DFT results

Q: What does r2SCAN+rVV10 give for a single C adatom on 1L-MoTe2?
A: The minimum adatom–Te distance at the TS of the lowest-barrier hop is 2.18 Å, the height above the topmost atom of the clean surface at the saddle point of the lowest-barrier hop is 1.56 Å, the q_Bader at the saddle point of the easiest hop is -0.49 e and the size of the adatom's Hirshfeld spin moment at the activated state of the easiest hop is 1.22 μ_B.